First-principles data

With GGA-PBE, we obtain for C₂MoV in R-3m (at 9 GPa) a density of states within about 0.2 eV of the Fermi energy of 0.566 states/eV per atom and a mean magnitude of the group velocity on the Fermi surface of 5.041 10⁵ m/s.
Calculations on N₃NbTiZr in P3m1 with GGA-PBE yield a density of states within about 0.2 eV of the Fermi energy of 0.419 states/eV per atom.
Calculations on B₂Mo in P6₃/mmc with revPBE yield a density of states within about 0.2 eV of the Fermi energy of 0.207 states/eV per atom.
With RPBE, we obtain for Co2FeSi in Fm-3m (remark: doubtful) a density of states within about 0.2 eV of the Fermi energy of 0.629 states/eV per atom and a spin polarization near the Fermi level of -42.13 %.
With PBE+D3(BJ), we obtain for CS₂Ti₂ in I4/mmm (on the lattice of Hf2CS2) (remark: doubtful) a density of states within about 0.2 eV of the Fermi energy of 0.381 states/eV per atom.
Calculations on AlInPSb in P3m1 (-2.4% biaxial strain in the (10-10) plane) with DFT-LDA yield a density of states within about 0.2 eV of the Fermi energy of 0.089 states/eV per atom.
Calculations on InTl in R-3m with GGA-PBEsol yield a density of states within about 0.2 eV of the Fermi energy of 0.456 states/eV per atom, a mean magnitude of the group velocity on the Fermi surface of 12.20 10⁵ m/s, an orientationally averaged unscreened plasma frequency of 9.273 eV, an ab-plane unscreened plasma frequency of 9.219 eV, a ħω_p,c of 9.379 eV and an orientation-averaged ρλ product of 8.465 10⁻¹⁶ Ω m².
With DFT-LDA, we obtain for MoCo in P4/mmm (remark: doubtful) a density of states within about 0.2 eV of the Fermi energy of 0.626 states/eV per atom.
With GGA-PBE, we obtain for CuSnF6 in R-3 (+2% uniaxial strain along [0001], other dimensions held) a density of states within about 0.2 eV of the Fermi energy of 0.495 states/eV per atom, a spin polarization near the Fermi level of -100 % and a largest on-site spin moment of 0.757 Bohr magnetons.
With PBE+rVV10L, we obtain for Ga₂LaPd in Cmmm (-2% uniaxial strain along [001]) a density of states within about 0.2 eV of the Fermi energy of 0.648 states/eV per atom.
Calculations on AlCoCuTi in P4mm with SCAN yield a density of states within about 0.2 eV of the Fermi energy of 0.621 states/eV per atom and a mean magnitude of the group velocity on the Fermi surface of 3.121 10⁵ m/s.
With GGA-PBE, we obtain for TaVN2 in P4/mmm a density of states within about 0.2 eV of the Fermi energy of 0.761 states/eV per atom and a mean magnitude of the group velocity on the Fermi surface of 4.738 10⁵ m/s.